Calculations on Al on Hf's site next to N on O's site in HfO2 in Pca21 (charge +1, spin 1/2, on the O site with 3 Hf at a mean 2.10 Å, about C1 symmetry, nucleus: Hf with 7 O at 2.05 to 2.27 Å, 3.06 Å from the atom with the most spin) with HSE06 (remark: the electron may be partly the host's own; the isotropic part lacks core polarization) yield an A_iso(¹⁷⁷Hf) of 26.6 MHz and a dipolar ¹⁷⁷Hf hyperfine coupling constant T (A∥ = a_iso + 2T) of 2.21 MHz.